Fe2Tl3Br8 [P1, triclinic]
functional: r2SCAN+U+rVV10
nearest neighbours (Fe–Br): 2.33 Å
nearest neighbours (Tl–Br): 3.10 Å

PtCo2Sc6 [Immm, orthorhombic]
functional: r²SCAN
nearest neighbours (Co–Co): 2.12 Å
nearest neighbours (Sc–Co): 2.54 Å
nearest neighbours (Sc–Pt): 2.79 Å

In8PdCa2 [P4/mmm, tetragonal]
functional: r²SCAN
nearest neighbours (Pd–In): 2.80 Å
nearest neighbours (In–In): 3.03 Å
nearest neighbours (Ca–In): 3.25 Å

Cu4NbTi [Immm, orthorhombic]
functional: r²SCAN
nearest neighbours (Cu–Cu): 2.45 Å
nearest neighbours (Ti–Nb): 2.54 Å

C14H28Cu2O20 [P-1, triclinic]
functional: r2SCAN+rVV10
nearest neighbours (H–O): 0.97 Å
nearest neighbours (H–C): 1.08 Å
nearest neighbours (C–O): 1.25 Å
nearest neighbours (C–C): 1.37 Å
nearest neighbours (Cu–O): 1.95 Å

ordered Sr0.75Ca0.25 [C2/m, monoclinic]
functional: r²SCAN
nearest neighbours (Sr–Sr): 4.15 Å
nearest neighbours (Sr–Ca): 4.19 Å

Mn5Sn [Cmmm]
functional: r²SCAN
nearest neighbours (Mn–Mn): 2.67 Å
nearest neighbours (Mn–Sn): 2.87 Å

SrSO4 [P21/c, monoclinic]
functional: r²SCAN
nearest neighbours (S–O): 1.47 Å
nearest neighbours (Sr–O): 2.56 Å